Calculated properties

At the GAM level, LiO (space group C2/m, #12) (-2.4% uniaxial strain parallel to [010]) shows a ΔE vs. the undeformed cell of 1.900 meV/atom and a uniaxial stress (+ tensile, − compressive) of -2.179 GPa.

According to PBEsol, ε-In2S3 (-3% biaxial strain parallel to (11-20), zero out-of-plane strain) has a ΔE vs. the undeformed cell of 23.15 meV/atom and an average in-plane stress (tensile positive) of -6.029 GPa.

At the MACE-MPA-0 (machine-learned potential) level, CoSi (space group Immm) (+2.25% shear strain between [010] and [001]) shows a ΔE vs. the undeformed cell of 2.106 meV/atom and a τ of 2.676 GPa.

According to vdW-DF2, Al3InN3As (space group R3m, #160) (+1.5% (0001) biaxial strain) (remark: doubtful) has a ΔE vs. the undeformed cell of 3.977 meV/atom.

According to PET-OMAD-S+D3(BJ) (machine-learned potential), GaInSSe (space group P3m1, #156) (+0.75% (0001) biaxial strain) has a ΔE vs. the undeformed cell of 0.849 meV/atom and an average in-plane stress (tensile positive) of 0.757 GPa.

According to PET-MAD-S 1.6+D3(BJ) (machine-learned potential), cubic ZrBaO3 (space group Pm-3m, #221) (-2% uniaxial strain parallel to [001]) has a ΔE vs. the undeformed cell of 5.801 meV/atom and a uniaxial stress (+ tensile, − compressive) of -6.489 GPa.

According to EAM (force field), alpha-PtTi (+2% (001) biaxial strain) has a ΔE vs. the undeformed cell of 7.782 meV/atom and an average in-plane stress (tensile positive) of 3.747 GPa.

According to PBEsol, TaNbCo2Si2 (space group P-4m2) (+1.5% biaxial strain in the (001) plane, other dimensions held) has a ΔE vs. the undeformed cell of 9.765 meV/atom and an average in-plane stress (tensile positive) of 7.002 GPa.

At the PBEsol level, V6Pb2BaO18 (space group C2, #5) (+1.5% shear, axes [001] and [010]) shows a ΔE vs. the undeformed cell of 0.200 meV/atom and a τ of 0.285 GPa.

According to r²SCAN, Zr2HfSiC4 (space group P3m1, #156) (+1.5% biaxial strain parallel to (11-20), zero out-of-plane strain) has a ΔE vs. the undeformed cell of 7.505 meV/atom and an average in-plane stress (tensile positive) of 5.259 GPa.

According to vdW-DF2, TaAs (space group I41md) (+4.5% shear strain between [001] and [110]) has a ΔE vs. the undeformed cell of 8.213 meV/atom and a τ of 3.165 GPa.

At the optB88-vdW level, Bi3Sr6IBr2 (space group C2/m, #12) (+4.5% biaxial strain parallel to (001), zero out-of-plane strain) shows a ΔE vs. the undeformed cell of 28.69 meV/atom and an average in-plane stress (tensile positive) of 2.351 GPa.

At the SevenNet-0 (machine-learned potential) level, perovskite FeSrO3 (+3% (110) biaxial strain) shows a ΔE vs. the undeformed cell of 12.18 meV/atom and an average in-plane stress (tensile positive) of 5.308 GPa.

According to Stillinger-Weber (force field), Zn5S2SeTe2 (space group R3m, #160) (+1% uniaxial strain parallel to [1-100]) has a ΔE vs. the undeformed cell of 0.879 meV/atom and a uniaxial stress (+ tensile, − compressive) of 1.160 GPa.

At the EAM (force field) level, Ag2Pt5Pd (space group Immm, #71) (+0.8% uniaxial strain parallel to [001]) shows a ΔE vs. the undeformed cell of 0.343 meV/atom and a uniaxial stress (+ tensile, − compressive) of 0.909 GPa.

According to PET-OMat-S (machine-learned potential), Al2BP2As (space group I-4m2, #119) (+2% uniaxial strain parallel to [100]) has a ΔE vs. the undeformed cell of 3.178 meV/atom and a uniaxial stress (+ tensile, − compressive) of 2.729 GPa.

At the r²SCAN level, Sn2Ca (space group P-3m1, #164) (+4.5% uniaxial strain parallel to [11-20]) shows a ΔE vs. the undeformed cell of 7.878 meV/atom and a uniaxial stress (+ tensile, − compressive) of 1.755 GPa.

According to LDA, MgCd3S4 (space group P3m1) (-1.5% uniaxial strain along [0001]) has a ΔE vs. the undeformed cell of 1.168 meV/atom and a uniaxial stress (+ tensile, − compressive) of -0.954 GPa.

According to rVV10, Ga4TeSeS2 (space group Cm, #8) (+2% biaxial strain parallel to (100), zero out-of-plane strain) has a ΔE vs. the undeformed cell of 6.349 meV/atom and an average in-plane stress (tensile positive) of 1.858 GPa.

According to WC, Li3ClI2 (space group Imm2, #44) (-1.5% (001) biaxial strain) has a ΔE vs. the undeformed cell of 0.542 meV/atom and an average in-plane stress (tensile positive) of -0.218 GPa.

At the LDA level, PtLaSbO6 (space group P312, #149) (+1.6% biaxial strain parallel to (0001), zero out-of-plane strain) shows a ΔE vs. the undeformed cell of 8.239 meV/atom and an average in-plane stress (tensile positive) of 6.230 GPa.

At the r²SCAN level, NbAlSr2O6 (space group I4/m, #87) (-1.2% uniaxial strain parallel to [110]) (remark: doubtful) shows a ΔE vs. the undeformed cell of 1.428 meV/atom and a uniaxial stress (+ tensile, − compressive) of -3.289 GPa.

According to r²SCAN, ZnCd3SeTe3 (space group R3m, #160) (-2.25% biaxial strain parallel to (10-10), zero out-of-plane strain) has a ΔE vs. the undeformed cell of 10.94 meV/atom and an average in-plane stress (tensile positive) of -2.561 GPa.

At the rVV10 level, orthorhombic Sb2S3 (+2% uniaxial strain parallel to [001]) shows a ΔE vs. the undeformed cell of 1.100 meV/atom and a uniaxial stress (+ tensile, − compressive) of 0.673 GPa.